Compound & Space group & Functional & Hole conductivity effective mass (directional harmonic mean) [m_e] \\
\hline
Zn$_3$SeTe$_2$ & P3m1 & r2SCAN & 0.242 \\